With PET-OMat-S (machine-learned potential), we obtain for Sn5C3 [Cm] (remark: without LO-TO splitting) a top optical phonon of 508 cm-1. With GGA-PBE, we obtain for PrNi2Si2 [I4/mmm] (remark: without LO-TO splitting) a top optical phonon of 359 cm-1. Calculations on InGaAlP3 [P3m1] (-2.25% strain along [1-100], no Poisson relaxation) with GFN1-xTB (tight binding) (remark: without LO-TO splitting) yield a top optical phonon of 399 cm-1. Calculations on ScInN2 [R-3m] (-0.75% uniaxial deformation along [0001]) with GGA-PBE (remark: without LO-TO splitting) yield a top optical phonon of 568 cm-1.